Simulation summary

According to GGA-PBE, Al2As4BGa [#8] has a formation energy from the elements of -0.06 eV per atom. According to SevenNet-l3i5 (machine-learned potential), GeSiSn [#8] (-0.8% biaxial strain in the (100) plane) (remark: without LO-TO splitting) has a highest phonon wavenumber at q = 0 (without LO–TO splitting) of 355 cm^-1.